HSE06, on the structure from r²SCAN+U gives TiVO3 [R3c] a clamped-ion dielectric permittivity ε(∞) of 9.46. HSE06, on the structure from r²SCAN+U predicts that Ba2Gd2Cu2Ti2O11 [Pmc21] has a clamped-ion dielectric permittivity ε(∞) of 4.85. DFT (r2SCAN) gives MoSb2O6 [Aea2] a clamped-ion dielectric permittivity ε(∞) of 5.62, a minimum optical phonon frequency at q = 0 of -26 cm^-1 and a highest phonon frequency at Γ with the non-analytical term correction of 966 cm^-1. DFT (r2SCAN) gives PbGeTe2 [R3m] a clamped-ion dielectric permittivity ε(∞) of 30.64. hybrid DFT (HSE06) predicts that Li2Nb4O11 (lithium niobium oxide) [#167] has a clamped-ion dielectric permittivity ε(∞) of 4.96, a minimum optical phonon frequency at q = 0 of -99 cm^-1 and a highest phonon frequency at Γ with the non-analytical term correction of 914 cm^-1. r²SCANh predicts that ilmenite-type sodium niobate [#148] has a clamped-ion dielectric permittivity ε(∞) of 3.61, a minimum optical phonon frequency at q = 0 of 168 cm^-1 and a highest phonon frequency at Γ with the non-analytical term correction of 828 cm^-1. DFT (r2SCAN) gives CaNb2O6 (calcium metaniobate) [#147] a clamped-ion dielectric permittivity ε(∞) of 4.16, a minimum optical phonon frequency at q = 0 of 128 cm^-1, a highest phonon frequency at Γ with the non-analytical term correction of 798 cm^-1, a lowest IR-active phonon frequency of 187 cm^-1 and a static birefringence Δn(0) of 2.26. DFT (r2SCAN) gives Li2CaGe2Te4 [#166] a clamped-ion dielectric permittivity ε(∞) of 11.54. r²SCAN+U predicts that NaCu3Ti2O6 (sodium copper titanium oxide) [#12] has a clamped-ion dielectric permittivity ε(∞) of 5.87, a minimum optical phonon frequency at q = 0 of 50 cm^-1, a highest phonon frequency at Γ with the non-analytical term correction of 760 cm^-1, a lowest IR-active phonon frequency of 128 cm^-1 and a static birefringence Δn(0) of 1.48. HSE06, on the structure from r²SCAN+U predicts that wolframite-type nickel tungstate has a clamped-ion dielectric permittivity ε(∞) of 4.94. HSEsol predicts that MgAl4Te7 (magnesium aluminum telluride) [#1] has a clamped-ion dielectric permittivity ε(∞) of 6.70, a minimum optical phonon frequency at q = 0 of 46 cm^-1 and a highest phonon frequency at Γ with the non-analytical term correction of 363 cm^-1. HSE06, on the structure from r²SCAN+U gives LaBiFe2O6 (lanthanum bismuth iron oxide) [#146] a clamped-ion dielectric permittivity ε(∞) of 5.89.